Q: What does hybrid DFT (HSE06) give for interstitial H near the interface of amorphous SiO2 on amorphous InGaZnO4 (6.0 Å into the amorphous SiO2 from interface 2, bonded to 1 O at charge +1, bonded to 1 Si at charge -1) (remark: one site in one model; its depth differs with its charge)?
A: The integrated spin density in charge state +1 is 0.00 μ_B, the H–O bond length, the shortest bond of the H atom, in charge state +1 is 0.973 Å and the net atomic charge on the H atom from IAO population analysis, charge state +1 is 0.40 e.

Task: estimate the hybrid DFT (HSE06) result for a Si dangling bond (backed by two Si and one O) with P in place of the Si near the interface of SiO2 on Si(001) (1.3 Å on the silicon side of interface no. 1) (remark: one site in one model).
Answer: integrated spin density in charge state 0 0.00 μ_B, P–O bond length, the shortest bond of the P atom, in charge state 0 1.636 Å and net atomic charge on the P atom from IAO population analysis, charge state 0 0.36 e

Q: What does DFT (r2SCAN) give for an extra Co atom in amorphous hydrogenated SiC (SiC:H) containing 42% H (charge state 0, averaged over cells) (remark: the glass is a bond-switching model)?
A: The total magnetization at the starting point of the migration path is 1 μ_B, the shortest interatomic distance to Co in the initial state of migration is 1.76 Å and the elastic strain energy of the glass network at the start of migration is 2.09 eV.

Task: estimate the hybrid DFT (HSE06) result for Zr adatom on free-standing monolayer 2H-MoS2 (remark: the same atoms are lower as another defect; the spin is unsure; such sites, shapes and spins missed their lab check).
Answer: net magnetic moment from spin at q = 0 0.0 μ_B

Q: What does DFT (r2SCAN) give for a-SiOₓ with x = 1.5 and one extra Mo atom (charge state 0, averaged over cells) (remark: the glass is a bond-switching model)?
A: The total magnetization at the starting point of the migration path is 0 μ_B, the shortest interatomic distance to Mo in the initial state of migration is 2.20 Å and the elastic strain energy of the glass network at the start of migration is 4.49 eV.

Task: estimate the hybrid DFT (HSE06) result for near-interface V_O in a SiO2/Si3N4 stack (2.6 Å deep in the a-SiO2 layer measured from interface 2, bonded to 2 Si) (remark: one site in one model).
Answer: integrated spin density in charge state +1 1 μ_B, shortest Si-Si distance across the vacancy in charge state +1 3.45 Å and peak single-atom spin from Hirshfeld population analysis, on Si, in the +1 charge state 0.65 μ_B

Q: What does hybrid DFT (HSE06) give for interstitial hydrogen near the interface between amorphous HfO2 and the underlying amorphous In3GaZn2O8 (depth of 6.2 Å in amorphous HfO2 from interface 2, 1 O neighbor(s) in charge state +1, 3 Hf neighbor(s) in charge state -1) (remark: one site in one model)?
A: The integrated spin density in charge state -1 is 0.00 μ_B, the H–Hf bond length, the shortest bond of the H atom, in charge state -1 is 1.951 Å and the net atomic charge on the H atom from IAO population analysis, charge state -1 is -0.24 e.

Task: estimate the hybrid DFT (HSE06) result for substitutional B on the Se site in freestanding 2H-MoSe2 monolayer (remark: such sites, shapes and spins missed their lab check).
Answer: net magnetic moment from spin at q = +1 0.0 μ_B, B–Mo bond length to the nearest neighbor (q = +1) 2.02 Å, B Bader charge, charge state +1 -0.35 e, net magnetic moment from spin at q = 0 1 μ_B, B–Mo bond length to the nearest neighbor (q = 0) 2.07 Å and B Bader charge, charge state 0 -0.34 e